compound  symmetry  theory  result
Mg3ZnTe4  P-43m  r2SCAN with independent particles and G0W0's gap  Abbe no. 15.7; polarization anisotropy of the absorption onset 0.00 eV; electronic contribution to the relative permittivity at the independent-particle level 5.11; maximum theoretical power conversion efficiency (PCE) of a solar absorber layer 30 nm thick 0.216 %; optical absorption coefficient α at 589 nm 0.00 per μm
CsSbS2  P21/c  r2SCAN with independent particles and HSE06's gap  Abbe no. 8.0; polarization anisotropy of the absorption onset 0.16 eV; electronic contribution to the relative permittivity at the independent-particle level 5.80; maximum theoretical power conversion efficiency (PCE) of a solar absorber layer 500 nm thick 6.0 %; optical absorption coefficient α at 589 nm 0.00 per μm
Sc3YO6  P21/m  an independent-particle absorption spectrum (r2SCAN, shifted to HSE06's gap)  Abbe no. 38.9; zero-frequency birefringence at the independent-particle level 0.067; polarization anisotropy of the absorption onset 0.41 eV; zero-frequency IPA refractive index n(0) 2.04; electronic contribution to the relative permittivity at the independent-particle level 4.17; maximum theoretical power conversion efficiency (PCE) of a solar absorber layer 50 nm thick 0.0 %
TaTiGaO6  P42nm  r2SCAN with independent particles and HSE06's gap  Abbe no. 24.3; polarization anisotropy of the absorption onset 0.12 eV; electronic contribution to the relative permittivity at the independent-particle level 4.89; maximum theoretical power conversion efficiency (PCE) of a solar absorber layer 500 nm thick 0.0 %; optical absorption coefficient α at 589 nm 0.00 per μm